Calculations on the (100) surface of ZrO2 (P42/nmc) (3.6 Å film) with DFT-PBE yield an E$_{vac}$ − E$_{CBM}$ of 2.7 eV. Measurements on ZrO2 (phase not stated) find an electron affinity of 2.07 eV.
Calculations on tetragonal Br$_4$Cd$_3$F$_2$ (I4/mmm) with SevenNet-l3i5+D3(BJ) (machine-learned potential) yield a ΔH$_f$ of -1.3 eV/atom.
Calculations on the (11-20) surface of alpha-MoB2 (P6/mmm) (7.6 Å film) with DFT (r2SCAN) yield an E$_{surf}$ of 2.3 J/m2.
With WC, we obtain for the N$_\text{O}$ defect in low quartz (silicon dioxide) (on 1 of 18 sublattice sites) a M$_{tot}$ per cell of 1 μB and a largest single-site spin moment (m$_{max}$) of 0.817 μB.